DFT results

* Cu4Zr2Se3S3 (Cm, No. 8), -4.5% biaxial strain parallel to (001), zero out-of-plane strain: MN15 calculated band gap 2.46 eV